crystal	space group	system	theory	result
MnPtPd2	P4/mmm, No. 123	-	PBEsol+DMFT	maximum dynamically screened moment of a d shell in the paramagnetic state 3.962 μB; max. instantaneous d moment 4.063 μB
Ta7Pt	I4/mmm, No. 139	-	MACE-MPA-0 (machine-learned potential)	G_VRH 64.33 GPa; VRH-averaged elastic modulus E 177.3 GPa; second-order elastic constant C11 342.4 GPa; second-order elastic constant C12 183.9 GPa; second-order elastic constant C13 209.4 GPa; second-order elastic constant C33 290.8 GPa
Pb2Cd2SSe3	R3m	-	DFT-HSE06	volume per atom 32.6 Å³ per atom
Be2STe	Pmc21, No. 26	-	DFT-HSE06	computed bandgap energy 2.95 eV
Ca2GeAs2	Cmc21	-	DFT-r2SCAN	harmonic average of the effective mass of holes over crystal directions 0.247 m_e
Ir4CoAl5	P4/mmm	+2.4% biaxial strain in the (001) plane	DFT-PBEsol	volume per atom 13.4 Å³ per atom
MgAg2GeSe4	Ama2, No. 40	-	MACE-MPA-0 (machine-learned potential)	ΔEf -0.37 eV per atom
BiAs2Te3	P-3m1, No. 164	shear strain of +3.6% between the [1-100] and [0001] directions	SCAN+rVV10	E_strain 4.590 meV per atom; shear stress 1.442 GPa
Na2Nb2Se3S	P3m1, No. 156	-	DFT-PBEsol	ΔEf -1.11 eV per atom
HfTi5Sn4	P4/m	-	DFT-HSE06	DOS within ~0.2 eV of EF 0.596 states/eV per atom
MnCoF6	R-3, No. 148	-	r²SCAN+rVV10	computed bandgap energy 0.87 eV
nitronium nitrate (N2O5)	P63/mmc	at 1 GPa	evGW@r²SCAN	computed bandgap energy 7.22 eV